Calculated properties

Compound, Space group, Functional, Result
tetragonal B4 Co4 Tb1, "P4_2/nmc, No. 137", DFT (r2SCAN), ρ × λ (worst axis) 45.9 ×10⁻¹⁶ Ω m²
PdAu6In2, C2/m, hybrid DFT (HSE06), theoretical VBM–CBM gap 0.0 eV